DFT results

Q: What does PET-OMat-S (machine-learned potential) give for Mo4Si2CN (space group P-3m1)?
A: The lowest zone-center optical phonon frequency (negative if imaginary) is 62.85 1/cm.

Q: What does rVV10 give for Sr2TeI2 (space group R-3m)?
A: The lowest zone-center optical phonon frequency (negative if imaginary) is 45.63 1/cm.

Task: estimate the PBEsol result for Hg3Zn2Se5 (space group R3m).
Answer: lowest zone-center optical phonon frequency (negative if imaginary) 18.75 1/cm

Q: What does r²SCAN+D3(BJ) give for CNH6F (space group R3m)?
A: The lowest zone-center optical phonon frequency (negative if imaginary) is 117.8 1/cm.

Task: estimate the MACE-MPA-0 (machine-learned potential) result for Ce2O2Te (space group P-3m1).
Answer: lowest zone-center optical phonon frequency (negative if imaginary) 96.87 1/cm

Task: estimate the MACE-MPA-0 (machine-learned potential) result for RuCuZnSn (space group F-43m).
Answer: lowest zone-center optical phonon frequency (negative if imaginary) 119.8 1/cm

Task: estimate the PET-OMAD-S (machine-learned potential) result for the Ba-Au-Sn compound BaAu2Sn2 (space group I4/mmm) (lattice parameters set to BaAu2Ga2 values).
Answer: lowest zone-center optical phonon frequency (negative if imaginary) 58.21 1/cm

Q: What does r2SCAN give for Ca2CdTe2S (space group Immm)?
A: The lowest zone-center optical phonon frequency (negative if imaginary) is -79.59 1/cm, the relative permittivity εr (electronic contribution, averaged over directions) is 6.694 and the polarization-averaged long-wavelength refractive index is 2.587.

Q: What does MACE-MPA-0 (machine-learned potential) give for CrB-type TaB ((001) plane strained biaxially by -0.8%)?
A: The lowest zone-center optical phonon frequency (negative if imaginary) is 165.4 1/cm.

Q: What does PBEsol give for 2H-ScCuO2 (under an applied pressure of 5 GPa)?
A: The lowest zone-center optical phonon frequency (negative if imaginary) is 42.45 1/cm, the κl,avg (300 K) is 12.75 W/mK, the κph(300 K) perpendicular to the c axis is 12.39 W/mK, the c-axis lattice thermal conductivity at 300 K is 13.46 W/mK and the orientation-averaged phonon thermal conductivity at 300 K for isotopically pure material is 12.86 W/mK.

Q: What does r2SCAN give for Hg4ZnS2Te3 (space group R3m) (on the lattice of Cd4ZnS2Te3)?
A: The lowest zone-center optical phonon frequency (negative if imaginary) is 13.48 1/cm.

Q: What does WC give for Mg4SSe2Te (space group Pmm2)?
A: The lowest zone-center optical phonon frequency (negative if imaginary) is 49.09 1/cm.